We ran r²SCAN on amorphous silicon zirconium oxynitride (Zr/(Si+Zr) = 0.25, N/(N+O) = 0.56) (remark: a learned potential made the glass) and found that its low-frequency dielectric constant is 9.96.